DFT results

B2GP-PLYP-D3(BJ)//ωB97X-D3(BJ) run on gas-phase ion-pair dissociation e⁻ + AlCl(OH) → Al(OH)⁺ + Cl⁻ + e⁻ (remark: not checked against measurements) finished: thermochemical threshold at 0 K = 8.34 eV
LAK on r2SCAN geometries run on amorphous phase of InGaZnO4 (3 K/ps quench), In atom (bonded to 6 O; to 5 O without the defect; 2.69 Å from the defect) at interstitial H (charge +1; as a hydroxyl; nearest metals Ga at 2.5 Å, Ga at 2.6 Å, In at 2.6 Å, In at 2.7 Å and In at 2.7 Å) (remark: such values missed their lab check, which had only other elements; a learned potential made the glass; the sign means little, as η is near 1) finished: nuclear quadrupole interaction constant C_Q(¹¹⁵In) = -285 MHz